DFT results

RPBE on rescaled rev-vdW-DF2 geometries predicts that Ir substituting for one Mo atom 2.3 Å beneath the stepped Mo(321) surface (remark: the same calculation in rev-vdW-DF2 missed its lab check on pure metals) has a substitutional formation energy E_form (Ir supplied by solid iridium, Mo removed to solid molybdenum) of 0.62 eV and an energy of segregation from the corresponding site 4.0 Å deep to this site (negative if favorable) of 0.38 eV. RPBE on rescaled rev-vdW-DF2 geometries gives Pd-substituted ScSi(010) (Sc-terminated, one Sc → Pd, site depth 4.8 Å) (lattice parameters c < a < b) (remark: the same calculation in rev-vdW-DF2 missed its lab check on pure metals) a substitutional formation energy E_form (Pd supplied by solid palladium, Sc removed to solid scandium) of 1.36 eV. RPBE on rescaled rev-vdW-DF2 geometries gives H substituting for one Al atom in the outermost atomic layer of Al-terminated RuAl(100) (H against the vacancy wall, formation of the vacancy counted) (remark: the same calculation in rev-vdW-DF2 missed its lab check on pure metals) an E_subst(H_Al) relative to ½ H2(g) and Al(s) of 1.83 eV and an energy of segregation from the corresponding site 5.8 Å deep to this site (negative if favorable) of -2.11 eV. rev-vdW-DF2 predicts that Ir in place of one Si atom in the top plane of the Mo/Si-terminated tetragonal MoSi2(110) surface (remark: this method missed its lab check on pure metals) has a substitutional formation energy E_form (Ir supplied by solid iridium, Si removed to solid silicon) of -0.15 eV and an energy of segregation from the corresponding site 4.5 Å deep to this site (negative if favorable) of -2.94 eV. DFT (r2SCAN) predicts that Be substituted at the W position in non-crystalline W4N (site average) (remark: not checked against measurements; a learned potential made the glass) has a substitution energy relative to bulk Be and bulk W of 0.13 eV. RPBE on rescaled rev-vdW-DF2 geometries predicts that a single Zr-for-Si substitution 1.9 Å under the mixed Co–Si termination of CoSi2(110) (remark: the same calculation in rev-vdW-DF2 missed its lab check on pure metals) has a substitutional formation energy E_form (Zr supplied by solid zirconium, Si removed to solid silicon) of 0.29 eV and an energy of segregation from the corresponding site 3.8 Å deep to this site (negative if favorable) of -0.12 eV. BEEF-vdW on rescaled rev-vdW-DF2 geometries gives Ta in place of one Al atom 5.7 Å below the Al-terminated NiAl(100) surface (remark: the same calculation in rev-vdW-DF2 missed its lab check on pure metals; the clean slab may be magnetic) a substitutional formation energy E_form (Ta supplied by solid tantalum, Al removed to solid aluminum) of 1.55 eV. rev-vdW-DF2 gives Hf substituting for one Si atom at a depth of 0.7 Å in Si/Ti-terminated TiSi(210) (axes labelled so that b < c < a) (remark: this method missed its lab check on pure metals) a substitutional formation energy E_form (Hf supplied by solid hafnium, Si removed to solid silicon) of 2.75 eV and an energy of segregation from the corresponding site 5.0 Å deep to this site (negative if favorable) of -0.64 eV.